DFT-LDA predicts that Ti₆IrGa [Pm3̄] has a G of 31 GPa and a Young's modulus E of 86 GPa. a photodiode's simulation (drift-diffusion, with HSE06's gap and AMSET on r²SCAN's bands) gives Ga4TeSe3 [P63mc] a PD bandwidth of 48.65 GHz, a bandwidth-efficiency product of 33.64 GHz and a photodiode saturation current density of 6962.9 A/cm². Meep, on r²SCAN+U with the gap of HSE06 predicts that NdVO₃ [P2₁/m] has an extinction ratio of the wire-grid polarizer at 248 nm of 4.0 dB and a wire grid polariser transmission at 248 nm of 87 %. r2SCAN meta-GGA predicts that CaNi₂Al [Fm3̄m] has a net spin moment of 0.00 μB/atom. r²SCAN+U predicts that La2Mo3O12 [C2/c] has an E_form of -2.64 eV/atom. In the lab, it shows a formation enthalpy of -4324 kJ/mol (monoclinic). Boltzmann equation in r²SCAN gives Pb₂PtO₄ [Pbam] an off-diagonal share of the lattice thermal conductivity at 300 K from r2SCAN Boltzmann transport of 8.94 %, a mean phonon Γ/ω at 300 K (r2SCAN BTE) of 2.61 % and a r2SCAN direction-averaged lattice thermal conductivity κL at 300 K of 2.45 W/(m K). r2SCAN meta-GGA gives an ordered Ba₁.₅Sr₀.₅MgTeO₆(112̄6) slab [R3m] a surface energy σ of 1.29 J/m². r2SCAN meta-GGA gives an Y₂Cu₂In(211) slab [P4/mbm] an electron work function of 3.50 eV. r2SCAN meta-GGA gives a TaZn₂(112̄3) slab [P6₃/mmc] a surface energy σ of 2.31 J/m². r2SCAN meta-GGA predicts that YAl₃Ge₃ [P6₃/mmc] has a V/N of 21.8 Å3/atom. an index that was given by hand gives Cu₂MnTe₃ [P2₁/m] (gap: HSE06, wavelength: 248, period: 100, width: 30, height: 150) (remark: with an index that was given by hand) a wire-grid polarizer extinction ratio at 248 nm of 28.0 dB, a wire grid polarizer transmission (248 nm) of 45 %, a n_film(248 nm) of 1.98 and an extinction coefficient k of the film at 248 nm of 2.10. r2SCAN meta-GGA predicts that BaLa₂O₄ [Pnma] has a lattice contribution to the thermal conductivity along a at 300 K (Boltzmann transport, r2SCAN functional) of 1.49 W/(m K), a lattice thermal conductivity along the b axis at 300 K (BTE, r2SCAN) of 2.73 W/(m K), a c-axis lattice thermal conductivity at 300 K from the Boltzmann transport equation with r2SCAN of 1.34 W/(m K), a Λ50 at 300 K (phonon BTE, r2SCAN) of 11.7 nm, a κL (avg., isotopically pure, 300 K, r2SCAN-BTE) of 1.86 W/(m K) and a four-phonon scattering fraction for heat-carrying modes at 300 K from the Boltzmann transport equation with r2SCAN of 17.9 %.